First-principles data

[SevenNet-l3i5 (machine-learned potential)] TiTaCN (112̄0) (space group R3m), 7.7 Å thick layer: E_surf = 2.6 J m-2
[HSEsol] hafnium niobium tungsten nitride (HfNb₂WN₄) (space group P6̄m2), (112̄0) face, 7.4 Å thick layer (remark: doubtful: it includes the strain energy of another functional's geometry): E_surf = 2.5 J m-2
[N12] PtAg intermetallic (space group P3̄m1), (0001) face, 9.5 Å thick layer (remark: doubtful: it includes the strain energy of another functional's geometry): E_surf = 1.0 J m-2
[PET-OMat-S (machine-learned potential)] LiGeBiTe₃ (112̄0) (space group P3m1), 6.4 Å thick layer: E_surf = 0.4 J m-2
[HSE06] TiRhP (space group P-62m), (10-10) surface, 5.4 Å film (remark: doubtful: it includes the strain energy of another functional's geometry): E_surf = 2.5 J m-2
[HSEsol] HfZr₄C₄N (1 1 0) (space group I4/mmm), 9.3 Å thick layer (remark: doubtful: it includes the strain energy of another functional's geometry): E_surf = 1.8 J m-2
[HSE06] In2SeS (space group Pmn21), (110) surface, 7.6 Å film (remark: doubtful: a label or description may not fit the structure that was computed): E_surf = 0.4 J m-2
[HSE06] Pd2Sn (space group Pnma), (010) surface, 8.7 Å film (remark: doubtful: it includes the strain energy of another functional's geometry): E_surf = 1.2 J m-2
[PET-MAD-S 1.6 (machine-learned potential)] Zr4NbPd3 (space group P4/mmm), (110) surface, 9.6 Å film: E_surf = 1.7 J m-2
[MACE-MPA-0 (machine-learned potential)] calcium iron cobalt carbide (CaFeCoC₂) (space group I4̄m2), (1 0 0) face, 8.5 Å thick layer: E_surf = 1.9 J m-2
[r2SCAN] matlockite-type BaFCl (1 0 0) (space group P4/nmm), 10.9 Å thick layer: E_surf = 0.5 J m-2
[PBEsol] Fe₂PdNi₂ intermetallic (space group P4/mbm), (1 0 0) face, 13.5 Å thick layer: E_surf = 2.2 J m-2
[r²SCAN+SOC] Pd₃AuZn₄ intermetallic (space group P4/mmm), (1 1 0) face, 10.2 Å thick layer (remark: doubtful: it includes the strain energy of another functional's geometry): E_surf = 1.3 J m-2
[LDA] Zn₃Se₂Te (0 1 0) (space group Cc), 6.1 Å thick layer (remark: doubtful: it includes the strain energy of another functional's geometry): E_surf = 0.5 J m-2
[SevenNet-0 (machine-learned potential)] NaCl-type DySe (0 0 1), 11.5 Å thick layer: E_surf = 0.3 J m-2
[PBEsol] Sc₂CuGa₃ intermetallic (space group P3m1), (112̄0) face, 10.5 Å thick layer: E_surf = 1.6 J m-2
[r2SCAN] cadmium mercury zinc telluride (CdHg₂Zn₂Te₅) (space group R3m), (0 1 0) face, 4.5 Å thick layer: E_surf = 0.2 J m-2
[MACE-MPA-0 (machine-learned potential)] Hf3Cu4Si2 (space group P-62m), (10-10) surface, 10.8 Å film: E_surf = 2.1 J m-2
[r2SCAN] VPd2NiGe2 (space group P21/m), (100) surface, 12.4 Å film: E_surf = 1.0 J m-2
[HSE06] CaNbRh₂ intermetallic (space group P4/mmm), (1 1 0) face, 11.1 Å thick layer (remark: doubtful: it includes the strain energy of another functional's geometry): E_surf = 1.4 J m-2
[r2SCAN] Ca2ScO3 (space group Immm), (001) surface, 14.8 Å film: E_surf = 0.8 J m-2
[MACE-MPA-0 (machine-learned potential)] Mg₂Sn₂GeO₈ (1 0 0) (space group C2/m), 15.0 Å thick layer: E_surf = 0.8 J m-2
[HSE06] SnGeSe4 (space group P-42c), (101) surface, 5.0 Å film: E_surf = 0.0 J m-2
[LDA] Pb₄CdS₃Se₂ (112̄0) (space group R3m), 8.3 Å thick layer (remark: doubtful: it includes the strain energy of another functional's geometry): E_surf = 0.4 J m-2